Computed values

diamond cubic silicon, point defect Nb_Si, defect density 1e20 cm-3, -1 charge state, 2 unpaired spins, electron-phonon scattering not included
functional: r²SCAN + T-matrix and Boltzmann transport
remark: this method missed its lab check on dopants that give free carriers; leaves out scattering by the defect's spin or reorientation
lattice thermal conductivity at room temperature with a boundary scattering length of 20 nm: 12.6 W/m-K
lattice thermal conductivity at room temperature with a boundary scattering length of 100 nm: 23.2 W/m-K
lattice thermal conductivity at room temperature with a boundary scattering length of 1000 nm: 35.4 W/m-K

cassiterite (tin dioxide), point defect Zn_Sn, q = -2, defect density 1×10²⁰ cm⁻³, without phonon-carrier scattering, orientational average
functional: HSE06 (partly with r²SCAN force constants) + T-matrix and Boltzmann transport
remark: the same calculation in r2SCAN missed its lab check on dopants that give free carriers; the change in the bonds probably reaches beyond the atoms calculated
lattice thermal conductivity at room temperature with defect scattering from the mass difference only: 44.2 W/m-K

wurtzite gallium nitride, point defect Ir_Ga, q = +2, defect density 1×10²⁰ cm⁻³, without phonon-carrier scattering, orientational average
functional: PBEsol (partly with r²SCAN force constants) + T-matrix and Boltzmann transport
remark: the same calculation in r2SCAN missed its lab check on dopants that give free carriers; the defect's scattering is probably a little low; from a small supercell, whose images affect the defect strongly
lattice thermal conductivity at room temperature with a boundary scattering length of 20 nm: 14.7 W/m-K
lattice thermal conductivity at room temperature with a boundary scattering length of 100 nm: 28.6 W/m-K
lattice thermal conductivity at room temperature with a boundary scattering length of 1000 nm: 45.9 W/m-K

zinc-blende GeSi in F-43m, Ru on Si's site, ordered model, neutral, 1e20 defects/cm³
functional: r²SCAN + T-matrix and Boltzmann transport
remark: this method missed its lab check; the real, disordered material conducts heat much less well
lattice thermal conductivity at room temperature with a boundary scattering length of 20 nm: 8.10 W/m-K
lattice thermal conductivity at room temperature with a boundary scattering length of 100 nm: 17.0 W/m-K
lattice thermal conductivity at room temperature with a boundary scattering length of 1000 nm: 31.5 W/m-K

ZnInGaO4 in R3m, B on Zn's site, ordered model, charge +1, no free-carrier scattering, 1e20 defects/cm³, averaged over directions
functional: HSE06 (partly with r²SCAN force constants) + T-matrix and Boltzmann transport
remark: the same calculation in r2SCAN missed its lab check on dopants that give free carriers; the real, disordered material conducts heat much less well
lattice thermal conductivity at room temperature with defect scattering from the mass difference only: 23.9 W/m-K

bixbyite indium(III) oxide in Ia3̄, #206, point defect Sr_In, In site with S₆ symmetry, charge state -1, free-carrier scattering neglected, defect concentration 1 × 10²⁰ cm⁻³
functional: HSE06 (partly with r²SCAN force constants) + T-matrix and Boltzmann transport
remark: the same calculation in r2SCAN missed its lab check on dopants that give free carriers; the defect's scattering is probably a little low
lattice thermal conductivity at room temperature with a boundary scattering length of 20 nm: 3.60 W/m-K
lattice thermal conductivity at room temperature with a boundary scattering length of 100 nm: 5.77 W/m-K
lattice thermal conductivity at room temperature with a boundary scattering length of 1000 nm: 9.49 W/m-K

ZB indium phosphide, point defect O_P, [defect] = 1×10²⁰ cm⁻³, q = -1, ignoring scattering from mobile carriers
functional: PBEsol (partly with r²SCAN force constants) + T-matrix and Boltzmann transport
remark: the same calculation in r2SCAN missed its lab check on dopants that give free carriers; from a small supercell, whose images affect the defect strongly
lattice thermal conductivity at room temperature with defect scattering from the mass difference only: 49.2 W/m-K

β-gallium(III) oxide in C2/m, #12, oxygen monovacancy (V_O), 4-fold coordinated O site, charge state 0, defect density 1e20 cm^-3, isotropic average
functional: PBEsol (partly with r²SCAN force constants) + T-matrix and Boltzmann transport
remark: the same calculation in r2SCAN missed its lab check; a lower structure may have been missed; this charge state may not be the stable one
lattice thermal conductivity at room temperature with a boundary scattering length of 20 nm: 5.09 W/m-K
lattice thermal conductivity at room temperature with a boundary scattering length of 100 nm: 7.76 W/m-K
lattice thermal conductivity at room temperature with a boundary scattering length of 1000 nm: 11.4 W/m-K